DFT results

Formula & Space group & Case & Theory & Remark & Formation energy at the VBM for charge state 0 [eV] & Formation energy at the VBM for charge state -1 [eV] & Formation energy at the VBM for charge state -2 [eV] \\
\hline
ordered CdTe$_{0.75}$Se$_{0.25}$ & R3m, No. 160 & Se interstitial, defect formation energy minimized over growth conditions & r2SCAN+rVV10 with HSE06 band edges & further charges may be stable & 1.41 & 3.24 & 4.43 \\